We ran r2SCAN on a defect pair of a Mg-on-Si substitution and a P-on-C substitution (Mg_Si–P_C) in 4H-silicon carbide (4H polytype, charge -1, C3v symmetry, local vibrational mode: the 3rd highest of 5, mostly of atoms other than the defect's Mg, 2-fold degenerate, in a phonon gap) and found that its fractional contribution of a nearby silicon atom to the kinetic energy of the mode (lesser of 2 such contributions) is 0.03.
When an N vacancy with added O near the interface of Si2N2O on Si(001) (0.2 Å into the Si from interface 1) is calculated with HSE06 (remark: one site in one model), the net spin moment of the cell at charge 0 is 1 μB, the O–Si bond length, the shortest bond of the O atom, in charge state 0 is 1.636 Å, the Q(O) from IAO analysis, charge state 0 is -0.90 e and the maximum Hirshfeld spin moment on a single atom (Si), charge state 0 is 0.40 μB.
We ran HSE06 on r2SCAN geometries on an O atom (bonded to 3 In and 1 Zn at 1.93 to 2.20 Å) in a-In–Ga–Zn–O with cation ratio In:Ga:Zn = 3:1:1 (defect-free, melt-quenched sample 6) (remark: such values missed their lab check; a learned potential made the glass) and found that its ¹⁷O quadrupole coupling constant (C_Q) is 2.53 MHz.
When an O atom (neighbours Zn at 1.90 Å (which has 5 O), Zn at 1.99 Å (5 O), In at 2.12 Å (6 O), In at 2.27 Å (5 O)) in a-InZnO (In:Zn = 1:2) (pristine, quenched model 7, 1 eV broadening, energies calibrated against the measured ZnO peak) is calculated with LAK with a full core hole on r2SCAN geometries (remark: such values missed their lab check; a learned potential made the glass), the O K-edge onset energy (σ = 0.25 Mb) is 532.13 eV, the centre of gravity of the oxygen K-edge X-ray absorption spectrum over 528–548 eV is 538.69 eV, the photon energy of the 1st of 4 absorption maxima at the oxygen K edge is 535.2 eV, the energy of the 2nd of 4 peaks in the O K-edge XANES is 536.6 eV, the E_peak (O K-edge absorption, peak 3 of 4) is 542.8 eV and the 4th peak energy in O K-XANES (of 4 peaks) is 547.3 eV.
When interstitial W in Si2CN4 (space group Aea2) (with the pure elements as reservoirs) is calculated with r2SCAN with HSE06 band edges (remark: a lower state may be missing; not checked against measurements), the ΔHf (EF = E_VBM + Eg/2) is 3.17 eV and the lowest-formation-energy charge state at midgap is 0.00 e.
When the reaction Mo((CH3)3CN)2(N(CH3)2)2* → Mo((CH3)3CN)2(N(CH3)2)* + N(CH3)2* on Si-terminated tetragonal MoSi2(112) precovered with 3.6 I per nm² (surface cell area 1.65 nm²) is calculated with r2SCAN+rVV10//rev-vdW-DF2 (remark: the same calculation in rev-vdW-DF2 missed its lab check on clean surfaces' barriers; any barrier to entering the layer is left out; no saddle was found on the path), the apparent activation energy along the proposed path, relative to the reactant in the gas phase is -2.11 eV.
When an In atom (with a share of the trapped electrons; neighbours O at 2.18, 2.19, 2.24 and 2.33 Å; nearest metal In at 3.14 Å; 2.86 Å from the defect) at interstitial H (charge -1; as a hydroxyl; nearest metals Zn at 2.3 Å, In at 2.5 Å, In at 2.7 Å, In at 2.8 Å and In at 2.9 Å) in a-InZnO (In:Zn = 2:1) is calculated with HSE06 on r2SCAN geometries (remark: such values missed their lab check, which had only other elements; a learned potential made the glass; it may ionize in a larger cell; metals trap two of the electrons, and in HSE06 such forms are almost never as stable as charge +1), the C_Q (e²qQ/h) of ¹¹⁵In is 304 MHz and the asymmetry parameter η of the electric field gradient tensor is 0.59.
We ran r2SCAN molecular dynamics on the recoil ejection of WF from the surface of initially bare W(110), then modified (added F: 7.1 per nm²) (kick along the outward normal to the group WF as a whole with ligands that it shared with its neighbours, which has 10 W-W, 1 W-F and 1 F-W bonds to the surface and whose W lies 1.55 Å below the highest atom, 0.85 nm² cell at 0 K, one trajectory after a recoil of 11.99 eV) and found that its maximum slab-atom displacement d_max as the WF clears the surface is 1.17 Å.
We ran HSE06 on r2SCAN geometries on a Ga atom (bonded to 4 O; 3.04 Å from the defect) at interstitial H (charge -1; as a hydroxyl; nearest metals Zn at 2.4 Å, Zn at 2.5 Å, Zn at 2.5 Å, Ga at 2.5 Å and Zn at 2.9 Å) in a-In–Ga–Zn–O with cation ratio In:Ga:Zn = 1:1:2 (remark: such values missed their lab check; a learned potential made the glass; it may ionize in a larger cell; metals trap two of the electrons, and in HSE06 such forms are almost never as stable as charge +1) and found that its ⁷¹Ga quadrupolar coupling constant C_Q is 10.3 MHz.
We ran r2SCAN+rVV10//rev-vdW-DF2 on an adlayer of Cp on Si/Ti-terminated Ti5Si3(0001) (1.44 nm² cell) (remark: not checked against measurements; the surface itself rearranges; run without spin, with rev-vdW-DF2's change with spin added; the program warned about an electronic state) and found that its average formation energy per adsorbate at a coverage of 2.8 nm⁻², relative to gas-phase CH4 and H2 is 5.13 eV.
We ran r2SCAN+rVV10 with HSE06 band edges on a P interstitial (P_i) in tellurium-I (remark: an unsure finite-size correction; a lower state may be missing; a charge may not be stable; this method missed its lab check on levels) and found that its zero-phonon transition energy for hole capture by the q = 0 defect is 0.36 eV.
We ran HSE06 on a defect pair of an Al-on-Ga substitution and a Zn-on-Ga substitution (Al_Ga–Zn_Ga) in gallium nitride (GaN) (charge 0, spin 1/2, about C1 symmetry, nucleus: N with 3 Ga at 1.91 to 1.95 Å and 1 Zn at 1.98 Å, 3.34 Å from the atom with the most spin) (remark: the sign means little, as η is near 1) and found that its ¹⁴N nuclear quadrupole coupling constant is -0.63 MHz and its ηQ is 0.98.
When the reaction Cl* + H* → HCl(g) (recombinative desorption) at two top atoms that face each other across a trough (Ga-Cl and P-H) on otherwise clean GaP(110) (1.25 nm² cell) is calculated with r2SCAN+rVV10 (remark: not checked against measurements), the reaction energy ΔE with the products at infinite separation is 1.39 eV, the E_adsorbed products − E_reactants, before desorption is 1.02 eV and the volatile by-product desorption energy is 0.37 eV.
When a recoiling Mo atom in molybdenum disulfide (MoS2) (2H phase, S coordination 6, 150 atoms, 0 K, r2SCAN+rVV10 a and c, Miller-Bravais recoil direction [0.69 0.31 -1 -0.51], 31° from the nearest bond, impact parameter 1.2 Å relative to the S atom 2.1 Å ahead, one trajectory, recoil energy 22.6 eV) is calculated with r2SCAN molecular dynamics, the time at which the potential energy reaches its maximum is 136.2 fs, the distance of the primary knock-on atom (PKA) from its initial position when the potential energy is highest is 4.04 Å, the minimum Mo–Mo pair separation r_min attained in the simulation box is 2.33 Å, the minimum Mo–S distance reached in the cell is 1.86 Å and the minimum S–S pair separation r_min attained in the simulation box is 1.95 Å.
We ran LAK ΔSCF on r2SCAN geometries on the nearest metal to an H on metal at an O vacancy holding one H (charge +1) in a-InZnO (In:Zn = 1:3) (remark: not checked against measurements; a learned potential made the glass; without the cell's charged background, about 0.2 eV higher per unit of positive charge; some sites aren't minima in HSE06; some sites include a lasting rearrangement of the glass) and found that its ΔEB(Zn 2p) relative to the Zn average in the defect-free film (mean of 20 sites where the atom is Zn) is 0.35 eV, its ΔEB(Zn 2p) relative to the Zn average in the defect-free film (minimum of 20 Zn sites) is 0.02 eV and its shift in Zn 2p core-electron binding energy (ΔCEBE) from the Zn average of the film without defects, maximum of 20 zinc sites is 1.06 eV.
When interstitial H in amorphous InGaZnO4 of low density (5.24 g/cm³) (mean over samples) is calculated with HSE06 + transition-state theory with r2SCAN prefactors (remark: a learned potential made the glass; the activation energy is too high, to judge by measurements), the log10 of the defect diffusion coefficient in cm²/s at 100 °C, with the Fermi level at the CBM and trapping at charge -1 is -17.5, the log10 of the defect diffusion coefficient in cm²/s at 200 °C, with the Fermi level at the CBM and trapping at charge -1 is -14.3, the log10 of the defect diffusion coefficient in cm²/s at 300 °C, with the Fermi level at the CBM and trapping at charge -1 is -12.1 and the log10 of the defect diffusion coefficient in cm²/s at 400 °C, with the Fermi level at the CBM and trapping at charge -1 is -10.7.
We ran r2SCAN on InSb (F-43m) at a substitutional Se doping level of 4.5×10²⁰ cm⁻³ (Sb-site dopant fraction x = 3.12%) (ordered neutral dopants, r2SCAN+rVV10 lattice parameters of the pristine host, spin-orbit coupling neglected) (remark: not checked against measurements) and found that its band velocity at EF normalised to the undoped value after correction for band folding by the dopant array is 1.03, its Bloch spectral weight of the unfolded band at the Fermi level EF is 93 %, its Se character of the band at the Fermi surface is 3.4 % and its replaced-atom character of the undoped band at the Fermi surface is 1.4 %.
We ran ωB97M-V/C-PCM//B3LYP-D4 on HCl attack on an AlF2(H2O)-OAl(OH)2(H2O) cluster representing Al2O3 with Al–O bond rupture in aqueous medium (route starting with metal binding of the new group, in 1 M pre-associated etchant with 3 extra explicit solvent waters) (remark: this method missed its lab check; includes the metal's uptake of water; the metal may hold too few waters; forms with a further bridge, which can be much lower, were left out) and found that its free energy of the pre-reaction complex with respect to the isolated reactants at 25 °C is -70.7 kJ/mol, its Gibbs energy of activation Δ‡G for TS1 measured from the isolated reactants (formation of the Al-Cl bond, 25 °C) is -46.3 kJ/mol, its ΔG of the intermediate vs. separated reactants (bond intact, new ligand other than H2O on the metal, 25 °C) is -60.2 kJ/mol and its Gibbs free energy change from the separated reactants to the product complex at 25 °C is -46.4 kJ/mol.
When the aqueous cleavage of the Zn-O bond of Zn(OH)(H2O)2-OZn(OH)(H2O)2 (a cluster model of an oxide of In, Ga, Zn or Sn, such as IGZO or ITO) by two HF (3 further explicit waters, etchant at 1 mol/L, its parts already together, a path on which the metal first binds the new group) is calculated with LC-ωPBE-D3(BJ)/SMD//B3LYP-D4 (remark: this method missed its lab check; includes the metal's uptake of water; the metal may hold too few waters; forms with a further bridge, which can be much lower, were left out), the Gibbs energy ΔG at 25 °C of the third intermediate referenced to the separated reactants (uncleaved bond, new ligand other than water at the metal centre) is -27.1 kJ/mol.
We ran r2SCAN+rVV10 on a freestanding (110)-oriented ZrO2 thin film 8 cation layers thick, cut from the ferroelectric orthorhombic Pca2_1 phase (polar c axis, 3 O replaced with F (2 F per O) on each face of a 37 Å² surface cell) (remark: not checked against measurements; it may have no barrier to the lower form; only metastable; the k-mesh can miss a band edge) and found that its electron affinity measured from the bulk EC to the mean of the two surface vacuum levels is 5.35 eV.
We ran LAK on r2SCAN geometries on a Ga atom (with a share of the trapped electrons; neighbours O at 1.84, 1.92 and 1.95 Å; nearest metal Ga at 2.47 Å; 1.65 Å from the defect) at an O vacancy with one H 2.8 Å away (charge -1; as H on metal; the missing O was bonded to 3 Ga; the metals nearest to the vacant site are Ga at 1.5 Å, Ga at 1.6 Å, Ga at 2.3 Å, Ga at 2.9 Å and Ga at 3.1 Å) in a-GaZnO (Ga:Zn = 5:1) (remark: such values missed their lab check; a learned potential made the glass; metals trap two of the electrons) and found that its ⁷¹Ga quadrupolar coupling constant C_Q is -27.6 MHz and its asymmetry parameter η of the electric field gradient tensor is 0.39.
We ran r2SCAN+rVV10 on r2SCAN geometries on an interstitial Ta in OSG (SiCOH) (a quarter of bridging linkages CH2) (in the 0 charge state, mean over the most stable site of each cell) (remark: not checked against measurements; the glass is a bond-switching model) and found that its insertion energy relative to bulk Ta is 3.76 eV and its solution energy relative to a free Ta atom is -4.55 eV.
We ran r2SCAN on C on O's site next to interstitial H in α-Al2O3 (space group R-3c) (net spin 0 μB at charge +1 and 1 μB at charge 0) (remark: a lower electronic state was found; such values missed their lab check) and found that its reorganization energy in charge state +1, from the optimized geometry of charge state 0 is 1.50 eV and its reorganization energy in charge state 0, from the optimized geometry of charge state +1 is 4.48 eV.
We ran HSE06-D3(BJ) on the band of the O-O stretch of OH bonded to Hf and O (one mode per cell) at the reacting site after the step O-HfCl3* + H2O2 → O-HfCl2(OOH)* + HCl (earlier: HfCl4 binds at O-H and loses Cl as HCl) on α-cristobalite SiO2(101) with 4.9 single silanols per nm² (1.6 nm² cell) (remark: the product may have lower forms) and found that its bond length averaged over the stretching bonds is 1.453 Å.